Computed values

| formula | space group | case | method | result |
|---|---|---|---|---|
| monoclinic Hf5Se8 | C2/m | - | r2SCAN | density 8.319 g/cm³; mean distance to the nearest neighbour 2.658 Å; lattice constant a 12.54 Å; lattice constant b 7.492 Å; lattice constant c 8.971 Å; β of the conventional cell 133.8 ° |
| monoclinic Mg6Te5Se | C2/m | - | HSE06 | bulk modulus 52 GPa |
| alpha-AuTi | - | Ni(Ti), 1 in 16 | PBEsol | substitution energy 1.39 eV |
| orthorhombic Rh2CaB2 | Fddd | (0 1 0) face, 4.6 Å film | r2SCAN+SOC | work function 4.21 eV |
| trigonal ZrHf3S7Se | P3m1 | Sn(Hf) (site 2 of 3), 1 in 12 | HSE06+D3(BJ) | substitution energy 4.10 eV |
| zinc blende cadmium(II) sulfide | - | Gd(Cd), 1 in 16 | r2SCAN | substitution energy -1.87 eV |
| VS2 | Cmce | - | PBEsol+DMFT | largest lasting moment of a d shell in the paramagnet 0.455 μB; largest instantaneous moment of a d shell 1.807 μB; mass enhancement of the quasiparticles 1.439 |
| hexagonal Pt3Np | P63/mmc | - | PBEsol+D3(BJ)-ATM | density of states within about 0.4 eV of the Fermi level 1.958 states/eV per atom; spin polarisation near the Fermi level 92.39 %; largest spin moment on one atom 2.962 μB |